Computed values

Formula & Case & Theory & Remark & Mean number of phonons emitted (Huang–Rhys factor) on relaxing in charge state 0 from the charge -1 geometry & ħΩ (charge 0, 0/-1 configuration coordinate) [meV] & Mean number of phonons emitted (Huang–Rhys factor) on relaxing in charge state -1 from the charge 0 geometry & ħΩ (charge -1, 0/-1 configuration coordinate) [meV] & Emission linewidth at 0 K for hole capture by the -1 charge state [eV] \\
\hline
zincblende gallium arsenide & C-vacancy pair (C(As)–V(Ga)), total magnetic moment 0 μB for q = 0 and 1 μB for q = -1, metastable configuration at q = -1 & DFT-HSE06 & the same atoms are lower as another defect; the pair isn't bound at some charges; one vibration describes it poorly; such values missed their lab check & 33 & 11 & 40 & 12 & 0.13 \\